Simulation summary

MgLa₂VO₆ [R3̄], (112̄0) slab, film thickness 5.5 Å
functional: r2SCAN meta-GGA
surface formation energy: 1.06 J m-2

Sr₂MgAu [P4/mmm], (110) slab, film thickness 10.8 Å
functional: DFT (PBEsol)
surface formation energy: 0.52 J m-2